Computed values

Compound, Space group, System, Theory, Remark, Result
tungsten (W), Im3̄m, "kink in a ledge lying along [11̄1] on the (110) surface plane, 9-fold coordinated W site (neighbors within 3.28 Å) on vicinal (13 11 4̄) with 9.3 Å wide terraces and a kink–kink distance of 9.1 Å, no reconstruction", PBEsol, -, atomic shift from the bulk-truncated position perpendicular to the vicinal plane (positive toward the vacuum) -0.14 Å; average relative bond-length change Δd/d_bulk -1.8 %; mean energy of the filled d states (E_F set to zero) -2.40 eV
WC, P-6m2, "(01-12) surface, WC-type structure, 16.1 Å slab, relaxed in the 1×1 cell, cut between atomic planes 0.41 Å apart, with C outermost on one side and W on the other, on the side cut with C outermost, for the C atom 0.55 Å below the outermost atom", r2SCAN, r2SCAN probably overstates the clean faces' magnetism, out-of-plane displacement Δz from the bulk site (positive outward) 0.00 Å; in-plane shift Δr_∥ from the bulk lattice site 0.02 Å; partial charge from Bader analysis -1.47 e; minimum C-W distance 2.169 Å; atomic magnetic moment 0.01 μ_B